DFT results

With PBEsol, we obtain for an interstitial carbon impurity at the asymmetric Σ75 (3 -4 0)/(2 -11 10) grain boundary with 52.2° misorientation in RuAl (CsCl structure) (rank 2 among 125 sites, lowest MLIP energy first, solute density 0.75 nm⁻²) (remark: not checked against measurements) a segregation energy (segregated site minus most favorable site in bulk RuAl) of -1.44 eV. Calculations on an unsupported 8-cation-layer HfO2 (-101) slab cleaved from the monoclinic P21/c phase (35 Å² surface cell, 3 H2O added to each of the top and bottom faces) with r2SCAN+rVV10 (remark: not checked against measurements; sensitive to the arrangement of H) yield a mean bond distance from O to its 3 nearest-neighbor cations at the surface where the vacuum level is lower of 2.08 angstrom, a mean Bader charge on O atoms coordinated by 3 cations on the lower-vacuum-level face of -1.29 e, a ⟨d(OH–cation)⟩ for OH bound to 1 cation (lower-vacuum-level surface) of 2.09 angstrom, an average OH Bader charge on the termination with the lower vacuum level (species bound to 1 cation) of -0.68 e, a mean d(cation–OH) for OH bonded to 2 cations on the face with lower E_vac of 2.12 angstrom and an average Bader charge q(OH) at sites with 2 nearest-neighbour cations on the face of lower vacuum level of -0.67 e. Calculations on the reaction [CHO2]* + Ru(tmm)(CO)3 → [CHO2]Ru(tmm)(CO)2* + CO (Ru(tmm)(CO)3 = tricarbonyl(trimethylenemethane)ruthenium) at a full inhibitor layer of HCOOH (bound by HCOOH + OH* → CHO2* + H2O; 4.1 per nm²) on OH-terminated amorphous SiO2 (4.1 OH nm⁻²) (1.45 nm² supercell) with rev-vdW-DF2//r2SCAN+rVV10 (remark: not checked against measurements; one patch of a glass that a learned potential made; the slab has a lower form) yield a reaction energy from the separated reactants to the adsorbed products of 1.08 eV. Calculations on the gas-phase reaction AlMe2(iPr) → AlMe2 + iPr with r2SCAN-D4//PBE0-D3(BJ) (remark: not checked against measurements) yield a bond dissociation enthalpy at 298 K of 267.9 kJ mol⁻¹. Calculations on an O atom (bonded to 3 In and 1 Zn; 3.58 Å from the defect) at an O vacancy (charge +2; the missing O was bonded to 2 In and 1 Zn; nearest metals Zn at 2.8 Å, In at 2.9 Å, Zn at 3.2 Å, In at 3.3 Å and Ga at 3.6 Å) in low-density non-crystalline InGaZnO4 (mass density 5.53 g/cm³) with HSE06 on r2SCAN geometries (remark: such values missed their lab check; a learned potential made the glass; the sign means little, as η is near 1) yield a NQCC C_Q for ¹⁷O of -1.91 MHz. With HSE06-D3(BJ)//r2SCAN+rVV10, we obtain for the reaction Si3H8(g) → SiH(SiH3)2* + H* (dissociative adsorption) at two neighbouring rebonded atoms at a step's foot (bare Si and bare Si) on Si(001)-(2×1) with SB steps having rebonded edges and H passivation away from the reaction site (4.73 nm² surface cell) (remark: not checked against measurements) an energy of adsorption before reaction, with negative values for bound states of -0.87 eV and an overall reaction energy, from the separated reactants to the product of -3.05 eV. Calculations on B-doped wurtzite Ga0.75Sc0.25N with B on 4.17% of cation sites (cell and ions relaxed to zero stress, single Ga34Sc12B2N48 SQS cell) with HSE06 on r2SCAN+rVV10 geometries (remark: this method missed its lab check) yield a computed band gap (counting any defect levels) of 3.71 eV. Calculations on zirconium incorporated on the titanium sublattice (ZrTi) in anatase titania (space group I4_1/amd) with DD-RSH-CAM (remark: this charge state isn't settled) yield a r_min(Zr–O), charge state q = +2 of 1.96 angstrom, a Zr displacement from the ideal lattice site, charge state +2 of 0.08 angstrom, a r_min(Zr–O), charge state q = 0 of 2.03 angstrom and a Zr displacement from the ideal lattice site, charge state 0 of 0.00 angstrom. With r2SCAN ΔSCF on r2SCAN+rVV10 geometries, we obtain for a surface Ru atom (bonded to O and 9 Ru, and to C of the adsorbate; 1.1 Å below the adsorbate-free surface's top heavy atom; one of 2 alike) beside intact adsorbed CH3 on Ru(0001) with a quarter monolayer of atomic oxygen adsorbed at hcp hollows in a (2×2) arrangement (surface concentration Γ = 0.99 nm⁻²) a Ru 3d5/2 binding energy (referenced to the Fermi level, calibrated to one measured line) of 280.15 eV, a XPS chemical shift of Ru 3d5/2 from the substrate component of 0.15 eV, a Ru 3d5/2 CLS in the initial-state approximation, relative to the substrate peak of 0.21 eV and a Ru 3d5/2 XPS shift due to final-state effects, measured from the substrate's own peak of -0.06 eV. With HSE06 on r2SCAN geometries, we obtain for an In atom (bonded to 6 O; 3.40 Å from the defect) at interstitial H (charge -1; as a hydroxyl; nearest metals Zn at 2.3 Å, Zn at 2.4 Å, Zn at 2.5 Å, In at 2.8 Å and Zn at 3.0 Å) in amorphous ternary oxide containing indium and zinc in a mole ratio of 1 to 2 (remark: such values missed their lab check, which had only other elements; a learned potential made the glass; metals trap two of the electrons, and in HSE06 such forms are almost never as stable as charge +1) a C_Q(¹¹⁵In) of 278 MHz. Calculations on the ligand transfer O* + Hhfac → O-H* + hfac*, which hands hfac to a top Zn atom (originally bonded to 3 O) on bare wurtzite ZnO(10-10) (1.34 nm² cell) with r2SCAN+rVV10 (remark: not checked against measurements; a higher saddle may lie on the way; a lower path may exist; the saddle covers only a later part of the step; the saddle covers only part of the step; the saddle may be that of another motion) yield an activation energy of the reverse reaction of 0.23 eV. With ωB97M-V/SMD//B3LYP-D4 with 12 explicit outer waters plus a DLPNO-CCSD(T) correction found without them, we obtain for the reaction [WO2(OH)2(H2O)2] + C2H4O2 ⇌ [WO2(C2H4O2)(OH)2(H2O)] + H2O in aqueous solution (ligand, in any protonation state: acetate) (remark: not checked against measurements, and ωB97M-V/SMD's mean absolute error on binding constants is 1.8 log units) a log K value for the reaction at 25 °C of -1.7.